Computed values

amorphous TiO2 with 4.1 OH per nm², reaction O-H* + Hf(NMe2)4 → O-Hf(NMe2)3* + HNMe2 (Hf(NMe2)4 = tetrakis(dimethylamido)hafnium) at a full inhibitor layer of bis(dimethylamino)dimethylsilane (bound by SiMe2(NMe2)2 + H* → SiC4H12N* + C2H7N; 2.0 per nm²), less one molecule per cell,, 1.46 nm² cell, gas at 10 Pa
functional: transition-state theory on optB88-vdW//r2SCAN+rVV10
remark: not checked against measurements; one patch of a glass that a learned potential made; with estimated vibrations
base-10 logarithm of the product desorption rate constant in s⁻¹ at 250 °C: 12.9

amorphous Al2O3 with 7.2 OH per nm², reaction [C4H10O3P]* + Ru(tmm)(CO)3 → [C4H10O3P]Ru(tmm)(CO)2* + CO (Ru(tmm)(CO)3 = tricarbonyl(trimethylenemethane)ruthenium) at a full inhibitor layer of butylphosphonic acid (bound by BuPO3H2 + OH* → PC4H10O3* + H2O; 5.4 per nm²), less one molecule per cell,, 1.11 nm² cell, gas at 10 Pa
functional: transition-state theory on r2SCAN+rVV10
remark: not checked against measurements; one patch of a glass that a learned potential made; the reference layer relaxed to a lower form; the slab has a lower form; with estimated vibrations
base-10 logarithm of the product desorption rate constant in s⁻¹ at 250 °C: 12.0
log10 of the reaction probability per surface collision at 250 °C: -16.8

amorphous Si₃N₄ film surface with NH₂ and NH site densities of 4.3 and 4.3 nm⁻², respectively, reaction N-H* + Ru(EtCp)2 → N-Ru(EtCp)* + EtCpH (Ru(EtCp)2 = bis(ethylcyclopentadienyl)ruthenium) at a full inhibitor layer of HCOOH (bound by HCOOH + NH2* → CHO2* + NH3; 4.3 per nm²), 1.16 nm² cell, gas at 10 Pa
functional: transition-state theory on r2SCAN+rVV10
remark: not checked against measurements; its edge-sharing tetrahedra may be unusually reactive; one patch of a glass that a learned potential made; the slab has a lower form; with estimated vibrations
base-10 logarithm of the product desorption rate constant in s⁻¹ at 250 °C: 5.7
log10 of the reaction probability per surface collision at 250 °C: -23.2

OH-terminated amorphous SiO₂ (4.1 OH nm⁻²), reaction O-H* + Ru(EtCp)2 → O-Ru(EtCp)* + EtCpH (Ru(EtCp)2 = bis(ethylcyclopentadienyl)ruthenium) at a full inhibitor layer of 1,2,4-triazole (bound by triazole + OH* → C2H2N3* + H2O; 3.4 per nm²), less one molecule per cell,, 1.45 nm² cell, gas at 10 Pa
functional: transition-state theory on r2SCAN+rVV10
remark: not checked against measurements; one patch of a glass that a learned potential made; the slab has a lower form; with estimated vibrations
base-10 logarithm of the product desorption rate constant in s⁻¹ at 250 °C: 6.4
log10 of the reaction probability per surface collision at 250 °C: -20.6

H-terminated Ge(100)-(2×1), one H per surface dimer atom, reaction Ge-H* + Ge2H6 → Ge-GeH2(GeH3)* + H2, 1.28 nm² cell, gas at 10 Pa
functional: transition-state theory on rev-vdW-DF2//r2SCAN+rVV10
remark: not checked against measurements
base-10 logarithm of the product desorption rate constant in s⁻¹ at 250 °C: 11.6

2×1 reconstruction of the Si₀.₅Ge₀.₅ (100) surface terminated with one hydrogen per dimerized atom, reaction Si-H* + aniline → Si-NHPh* + H2, 1.22 nm² cell, gas at 10 Pa
functional: transition-state theory on HSE06-D3(BJ)//r2SCAN+rVV10
remark: not checked against measurements; one random arrangement of the alloy
base-10 logarithm of the product desorption rate constant in s⁻¹ at 250 °C: 12.7

H-terminated Si(100)-(2×1), one H per surface dimer atom, reaction Si-H* + Hacac → Si-acac* + H2 (Hacac = acetylacetone (enol)), 1.18 nm² cell, gas at 10 Pa
functional: transition-state theory on HSE06-D3(BJ)//r2SCAN+rVV10
remark: not checked against measurements
base-10 logarithm of the product desorption rate constant in s⁻¹ at 250 °C: 12.4